DFT results

- Pca2_1 Hf₀.₅Zr₀.₅O₂(111) ferroelectric capacitor with Pt(111) electrodes under short-circuit boundary conditions, 6 cation planes thick, ordered alloy, fcc Pt strained to fit the film, abrupt single-domain model, polarization counted from cubic fluorite, with 1/2 O added for each outermost cation at its top interface, polarized toward the top interface, at the interface that the polarization points away from: r2SCAN+rVV10 (remark: not checked against measurements; an electrode reconstructed; the film became distorted at an interface) interfacial Zr–Pt contact density (Zr in the film, Pt in the electrode) 8.8 per nm², closest Zr(film)···Pt(electrode) contact 3.17 Å, average Zr(film)–Pt(electrode) contact distance 3.38 Å